With HSE06 on r2SCAN geometries, we obtain for a Ga atom (bonded to 4 O; 3.21 Å from the defect) at interstitial H (charge -1; as H on metal; nearest metals Ga at 1.6 Å, Zn at 2.1 Å, Ga at 2.7 Å, Ga at 3.1 Å and Ga at 3.2 Å) in amorphous mixed oxide of indium, gallium and zinc in the atomic proportions 1:2:1 (remark: such values missed their lab check; a learned potential made the glass; usually not the lowest form at this charge; includes a lasting rearrangement of the glass) a C_Q (e²qQ/h) of ⁷¹Ga of -8.5 MHz.

With r2SCAN with semicore states, we obtain for a Ga atom (bonded to 4 O at 1.83 to 1.93 Å) in InGaZnO4 (amorphous) (defect-free, melt-quenched sample 8) (remark: such values missed their lab check; a learned potential made the glass) a C_Q (e²qQ/h) of ⁷¹Ga of 23.9 MHz.